ωB97M-V/SMD//B3LYP-D4 predicts that the intermediate in the aqueous oxidation of the Si-Sn bond of SiH3-SnH3 (a cluster model of SiGeSn) by peracetic acid (3 further explicit waters, etchant at 1 mol/L, multistep oxidation; at this point: adduct) has a Si(central)–Sn(leaving) Wiberg index of 0.42, an IAO partial charge of the central Si of 0.82 e, a q_IAO(leaving Sn) of 0.00 e and a Wiberg bond index of the newly formed Si–O bond of 0.51.